Computed values

Task: estimate the r²SCAN+D3(BJ)-ATM result for Bi(Se) (4-fold site) in CsYZnSe3 [Cmcm] (1/18 substitution) (remark: doubtful: it includes the strain energy of another functional's geometry).
Answer: substitution energy 3.55 eV

Task: estimate the DFT-r2SCAN result for Be substituting for Zn in ilmenite-type ZnTiO3 [R-3] (1 in 8).
Answer: lattice constant a 5.040 Å, lattice constant c 13.95 Å, mean distance from the doped site to its 6 nearest neighbours 2.246 Å and change in volume per atom -0.714 %

Q: What does HISS give for Zr3PdAu2Zn3 (10-10) [P-62m] (12.9-Å-thick slab)?
A: The work function is 4.21 eV.

Q: What does DFT-HSE06 give for Ba2Zn2PAsO (010) [Cm] (4.0-Å-thick slab)?
A: The electron affinity is 2.23 eV.

Q: What does r²SCAN+SOC give for neutral Ta(i) in ordered Ta0.5Nb0.5C [P31m] (periodic cell with 36 atoms)?
A: The density of states within about 0.4 eV of the Fermi level is 0.449 states/eV per atom.

Q: What does vdW-DF3-opt1 give for In2PbF4 [I4/mmm]?
A: The volume is 18.7 Å³ per atom.

Q: What does DFT-PBEsol give for As(Sn) in Ti2SnN [P63/mmc] (1/8 substitution) (remark: doubtful)?
A: The substitution energy is -0.18 eV.

Task: estimate the HLE16 result for Na2HOBr (010) [P21/m] (7.4-Å-thick slab).
Answer: theoretical smallest direct gap 5.420 eV

Q: What does r²SCAN+rVV10+SOC give for neutral Zn(Hg) in HgZn3S3Se [R3m] (32-atom supercell, elemental reference states) (remark: doubtful: it includes the strain energy of another functional's geometry)?
A: The formation energy is -1.39 eV.

Task: estimate the DFT-HSE06 result for Na(Sb) in SnSb2Te4 [R-3m] (1/8 substitution).
Answer: theoretical widest gap near the Fermi level 0.594 eV and theoretical gap between filled and empty levels 0.000 eV

Task: estimate the DFT-PBEsol result for lanthanum sesquioxide (0001) [R-3c] (10.3-Å-thick slab).
Answer: surface energy 1.02 J/m²

Q: What does DFT-PBEsol give for neutral V(Pd) in CaPdIn5 [P4/mmm] (28-atom supercell, elemental reference states)?
A: The formation energy is 1.83 eV.

Q: What does DFT-PBEsol give for the (11-20) surface of MgLaPdAg [R3m] (7.0 Å film)?
A: The theoretical band gap is 0.00 eV.

Task: estimate the DFT-HSE06 result for ordered TaW0.2Mo0.8 (110) [P4/mmm] (4.5-Å-thick slab).
Answer: work function 4.65 eV

Task: estimate the PET-OMAD-S (machine-learned potential) result for BaMg2Ag4Zn [R-3m].
Answer: elastic constant C44 11.21 GPa, Poisson's ratio (Hill average) 0.377, longitudinal speed of sound in a polycrystal 3.098 km/s, transverse speed of sound in a polycrystal 1.378 km/s and elastic Debye temperature 165.8 K

Task: estimate the DFT-r2SCAN result for a neutral Sc vacancy (next to 5 Cl and 1 Ni) in Sc7NiCl12 [R-3] (40-atom cell).
Answer: mean outward shift of the defect site's first shell of neighbours 0.063 Å and largest shift of a host atom 0.195 Å